Compound  Space group  Method  Remark  E_f [eV per atom]
MgBeSi2As4  I-4  LAK  -  -0.27
tetragonal NbPt  P4/nmm  r²SCAN  -  -0.61
Ta5Mo3  P4/mmm  PBEsol  doubtful: it relaxed to a cell whose proportions differ from the given one's by over 8%  -0.16
monoclinic In2KO2Tl  Cm  MACE-MPA-0 (machine-learned potential)  -  -0.97
monoclinic BiInSe2  C2/c  SG4  doubtful: it includes the strain energy of another functional's geometry  -0.30
cubic Ba2Fe2O7  Fd-3m  PBEsol  -  -1.57
tetragonal MoNb5Pt4  P4/mmm  r²SCAN  -  -0.42
rhombohedral BaH6V  R-3  PBEsol  -  0.07
orthorhombic Al3Ga2P8Sc3  Cmm2  r²SCAN  -  -0.78
tetragonal ClO4Sb2Sm  P4/mmm  PBEsol  -  -1.95
hexagonal AsGaHNa  P63mc  r²SCAN  -  -0.44
Al7As4Sb3  R3  PBEsol  -  -0.28